Calculated properties

Task: estimate the HSE06 result for hexagonal SiONH in P-62c, no. 190.
Answer: theoretical band gap 5.63 eV